zinc-blende InSb (F-43m), interstitial B
functional: DD-RSH-CAM
dNN(B–In) at q = +1: 2.23 Å